First-principles data

[PBEsol on rescaled r2SCAN geometries] TaN (space group P-6m2, no. 187), P bound to the N vacancy (remark: not checked against measurements; the small cell strains the interstitial, raising its energy): base-10 logarithm of the number of vacancies per host atom needed to bind half of the phosphorus atoms at 100 °C = -119.9, base-10 logarithm of the number of vacancies per host atom needed to bind half of the phosphorus atoms at 400 °C = -66.2, base-10 logarithm of the number of vacancies per host atom needed to bind half of the phosphorus atoms at 800 °C = -41.3